{"formula": "fluorite-type Sn2Pt", "case": "substitutional niobium impurity at the tin site, 1/16 substitution", "xc": "PBEsol", "DOS near E_F (about ±0.4 eV) [states/eV per atom]": 0.397}
{"formula": "hexagonal CuNiMo", "sg": "P-6m2", "case": "neutral molybdenum-on-copper antisite defect, 36 atoms/cell", "xc": "HSE06", "DOS near E_F (about ±0.4 eV) [states/eV per atom]": 0.406}
{"formula": "C15 Pt2Pu", "case": "neutral plutonium-site vacancy, 24 atoms/cell", "xc": "LDA", "DOS near E_F (about ±0.4 eV) [states/eV per atom]": 2.307, "spin polarization near the Fermi level [%]": 75.99, "net spin magnetization integrated over the cell [Bohr magnetons]": 35.38, "largest local magnetic moment (spin contribution) [Bohr magnetons]": 4.881}
{"formula": "ZrNi4Ag", "sg": "F-43m", "case": "Cu substituting for Ag, 1 in 4", "xc": "HSE06", "DOS near E_F (about ±0.4 eV) [states/eV per atom]": 0.413}
{"formula": "double perovskite ReCdBa2O6", "case": "substitutional strontium impurity at the barium site, 1/8 substitution", "xc": "r2SCAN", "DOS near E_F (about ±0.4 eV) [states/eV per atom]": 0.353, "spin polarization near the Fermi level [%]": 91.68, "net spin magnetization integrated over the cell [Bohr magnetons]": 4, "largest local magnetic moment (spin contribution) [Bohr magnetons]": 0.550}
{"formula": "orthorhombic Ga4Zn3Ca2Si", "sg": "C222", "case": "substitutional aluminum impurity at the gallium site (site 3 of 3), 1/12 substitution", "xc": "HSE06", "DOS near E_F (about ±0.4 eV) [states/eV per atom]": 0.207}
{"formula": "tetragonal NiVBaAs2", "sg": "I-4m2", "case": "substitutional cobalt impurity at the nickel site, 1/5 substitution", "xc": "BEEF-vdW", "DOS near E_F (about ±0.4 eV) [states/eV per atom]": 0.616, "spin polarization near the Fermi level [%]": 26.34, "net spin magnetization integrated over the cell [Bohr magnetons]": 6.362, "largest local magnetic moment (spin contribution) [Bohr magnetons]": 1.274}
{"formula": "hexagonal Al2Ag3Sc", "sg": "P6_3/mmc", "xc": "OFR2", "DOS near E_F (about ±0.4 eV) [states/eV per atom]": 0.441}
{"formula": "monoclinic Ti2Zr3Hf3N8", "sg": "Cm", "case": "neutral zirconium-site vacancy (site 2 of 3), 48 atoms/cell", "xc": "PBEsol", "DOS near E_F (about ±0.4 eV) [states/eV per atom]": 0.322}
{"formula": "Fe6PtPdNi4", "sg": "P4mm", "case": "Ag substituting for Ni (site 1 of 4), 12.5% Ag", "xc": "r2SCAN", "DOS near E_F (about ±0.4 eV) [states/eV per atom]": 0.678, "spin polarization near the Fermi level [%]": -57.58, "net spin magnetization integrated over the cell [Bohr magnetons]": 42.29, "largest local magnetic moment (spin contribution) [Bohr magnetons]": 3.101}
{"formula": "rutile VO2", "sg": "P4_2/mnm", "xc": "LDA", "DOS near E_F (about ±0.4 eV) [states/eV per atom]": 0.575, "spin polarization near the Fermi level [%]": 59.75, "largest local magnetic moment (spin contribution) [Bohr magnetons]": 1.052}
{"formula": "hexagonal ZnCaSi", "sg": "P6_3/mmc", "xc": "LDA", "DOS near E_F (about ±0.4 eV) [states/eV per atom]": 0.227}
{"formula": "cubic Sc3SiC", "sg": "Pm-3m", "case": "substitutional nickel impurity at the silicon site, 1/7 substitution", "xc": "HSEsol", "DOS near E_F (about ±0.4 eV) [states/eV per atom]": 0.280}
{"formula": "orthorhombic Cu2SrO3", "sg": "Cmmm", "case": "substitutional cobalt impurity at the copper site, 12.5% Co substitution", "xc": "PBEsol", "remark": "doubtful: the cell isn't fully relaxed", "DOS near E_F (about ±0.4 eV) [states/eV per atom]": 0.411, "spin polarization near the Fermi level [%]": -35.20, "net spin magnetization integrated over the cell [Bohr magnetons]": 2.155, "largest local magnetic moment (spin contribution) [Bohr magnetons]": 1.458}
{"formula": "L12 Ir3V", "case": "substitutional iron impurity at the iridium site, 16.7% Fe substitution", "xc": "WC", "DOS near E_F (about ±0.4 eV) [states/eV per atom]": 0.789, "spin polarization near the Fermi level [%]": -24.08, "net spin magnetization integrated over the cell [Bohr magnetons]": 1.247, "largest local magnetic moment (spin contribution) [Bohr magnetons]": 1.813}
{"formula": "trigonal Nb3TaHf2N6", "sg": "P3m1", "case": "substitutional lead impurity at the hafnium site (site 1 of 2), 1/8 substitution", "xc": "HSE06", "remark": "doubtful: the average over energy may be far from the value at the Fermi level itself, and can even change the other way", "DOS near E_F (about ±0.4 eV) [states/eV per atom]": 0.206}
{"formula": "tetragonal ReMnBa2O6", "sg": "I4/mmm", "case": "neutral oxygen-site vacancy (site 1 of 2), 30 atoms/cell", "xc": "PBEsol", "remark": "doubtful", "DOS near E_F (about ±0.4 eV) [states/eV per atom]": 0.386, "spin polarization near the Fermi level [%]": -25.50, "net spin magnetization integrated over the cell [Bohr magnetons]": 8.004, "largest local magnetic moment (spin contribution) [Bohr magnetons]": 3.699}
{"formula": "monoclinic Nb6Ta2Ti", "sg": "C2/m", "case": "neutral titanium-site vacancy, 36 atoms/cell", "xc": "r2SCAN+SOC", "DOS near E_F (about ±0.4 eV) [states/eV per atom]": 1.319}
{"formula": "trigonal In3Y9N2", "sg": "P-3m1", "xc": "rev-vdW-DF2", "DOS near E_F (about ±0.4 eV) [states/eV per atom]": 0.696}
{"formula": "tetragonal AlCoIrTa", "sg": "P4mm", "xc": "PBEsol", "DOS near E_F (about ±0.4 eV) [states/eV per atom]": 0.634}
{"formula": "tetragonal AlGa3Pt4La2", "sg": "P-4m2", "case": "neutral platinum-site vacancy (site 2 of 3), 30 atoms/cell", "xc": "WC", "DOS near E_F (about ±0.4 eV) [states/eV per atom]": 0.641}
{"formula": "La2Cu4AlSn3", "sg": "C222", "xc": "PBEsol", "DOS near E_F (about ±0.4 eV) [states/eV per atom]": 0.399}
{"formula": "rhombohedral Ga2Ti5C3", "sg": "R-3m", "xc": "r2SCAN+SOC", "DOS near E_F (about ±0.4 eV) [states/eV per atom]": 0.317}
{"formula": "tetragonal ZnLa2O2", "sg": "I4/mmm", "case": "substitutional sulfur impurity at the oxygen site, 1/10 substitution", "xc": "SG4", "DOS near E_F (about ±0.4 eV) [states/eV per atom]": 0.523}
{"formula": "trigonal InPtSr", "sg": "P31m", "xc": "HSE12", "DOS near E_F (about ±0.4 eV) [states/eV per atom]": 0.390}
{"formula": "tetragonal NiCo4Si5", "sg": "P4/m", "case": "neutral nickel-on-silicon antisite defect (8-fold site), 30 atoms/cell", "xc": "HSE06", "DOS near E_F (about ±0.4 eV) [states/eV per atom]": 0.158, "spin polarization near the Fermi level [%]": 20.82, "net spin magnetization integrated over the cell [Bohr magnetons]": 12.04, "largest local magnetic moment (spin contribution) [Bohr magnetons]": 1.182}
{"formula": "cubic SnPd4Ag", "sg": "F-43m", "xc": "GAM", "DOS near E_F (about ±0.4 eV) [states/eV per atom]": 0.637}
{"formula": "rhombohedral SnSb3", "sg": "R-3m", "xc": "HSE06", "DOS near E_F (about ±0.4 eV) [states/eV per atom]": 0.275}
{"formula": "tetragonal SnAu2Mg", "sg": "P4/mmm", "xc": "HISS", "DOS near E_F (about ±0.4 eV) [states/eV per atom]": 0.267}
{"formula": "rhombohedral Ru7Mo3Ti3", "sg": "R3m", "xc": "r2SCAN", "DOS near E_F (about ±0.4 eV) [states/eV per atom]": 1.179}
{"formula": "trigonal Pd6SiSb2", "sg": "P31m", "case": "substitutional lead impurity at the antimony site, 1/12 substitution", "xc": "r2SCAN+rVV10", "DOS near E_F (about ±0.4 eV) [states/eV per atom]": 0.307}
{"formula": "hexagonal Cr5BSi3", "sg": "P6_3/mcm", "case": "substitutional niobium impurity at the chromium site (8-fold site), 1/20 substitution", "xc": "r2SCAN", "DOS near E_F (about ±0.4 eV) [states/eV per atom]": 0.631, "spin polarization near the Fermi level [%]": 19.29, "largest local magnetic moment (spin contribution) [Bohr magnetons]": 1.470}